the reaction SiH2Cl2* → SiHCl2* + H* on Si-terminated NbSi2(10-12) precovered with 6.5 Br per nm², 1.53 nm² cell
functional: rev-vdW-DF2
remark: the surface itself rearranges; the layer rearranges into a higher form than its reference, and a lower one may exist
d_TS(Si-H), breaking bond: 2.16 Å
abs(ν_imag) at the TS, rigid slab: 230 cm^-1
net Bader charge of the adsorbate at the transition state: -0.77 e
zero-point vibrational energy correction to the forward reaction barrier: -0.10 eV

cleavage of adsorbed Si2H6 to adsorbed SiH3SiH2 plus adsorbed H on Ru/Si-terminated CsCl-type RuSi(110) precovered to 2.1 tmm per nm², 0.97 nm² cell, tmm: trimethylenemethane
functional: rev-vdW-DF2
d_TS(Si-H), breaking bond: 3.19 Å
abs(ν_imag) at the TS, rigid slab: 517 cm^-1
net Bader charge of the adsorbate at the transition state: 0.16 e
zero-point vibrational energy correction to the forward reaction barrier: -0.08 eV

the reaction Si3H8* → SiH3SiHSiH3* + H* on Co/Si-terminated CoSi(100) precovered with 3.2 Me-amd per nm², 1.56 nm² cell, Me-amd: N,N'-dimethylacetamidinate
functional: rev-vdW-DF2
remark: the layer has a lower arrangement that the search missed; the barrier may be far too high, as the path may not begin at the reactant's lowest pose
d_TS(Si-H), breaking bond: 2.65 Å
abs(ν_imag) at the TS, rigid slab: 455 cm^-1
net Bader charge of the adsorbate at the transition state: -0.41 e
zero-point vibrational energy correction to the forward reaction barrier: -0.04 eV

Si3H8* + Cl* ⟶ SiH3SiH2SiH2* + HCl* over the Si-terminated tetragonal-phase MoSi2(112) slab precovered with 8.1 Cl atoms per nm², 1.24 nm² surface supercell
functional: rev-vdW-DF2
remark: the layer has a lower arrangement that the search missed; the barrier may be too high, as the path starts above the reactants' lowest state; the surface itself rearranges; the layer rearranges into a higher form than its reference, and a lower one may exist; may include a further rebuilding of the surface
d_TS(Si-H), breaking bond: 1.80 Å
H···Cl distance in the TS geometry (bond making): 1.69 Å
abs(ν_imag) at the TS, rigid slab: 797 cm^-1
net Bader charge of the adsorbate at the transition state: -0.24 e
zero-point vibrational energy correction to the forward reaction barrier: -0.11 eV

Langmuir–Hinshelwood step Si2H6* + Cl* → SiH3SiH2* + HCl* on Cl-precovered (9.2 Cl per nm²), Si-terminated TaSi2(10-12), 1.53 nm² surface supercell
functional: rev-vdW-DF2
remark: the layer has a lower arrangement that the search missed; the barrier may be too high, as the path starts above the reactants' lowest state; the surface itself rearranges; may include a further rebuilding of the surface; the layer is metastable
d_TS(Si-H), breaking bond: 1.87 Å
H···Cl distance in the TS geometry (bond making): 1.71 Å
abs(ν_imag) at the TS, rigid slab: 883 cm^-1
net Bader charge of the adsorbate at the transition state: -0.23 e
zero-point vibrational energy correction to the forward reaction barrier: -0.08 eV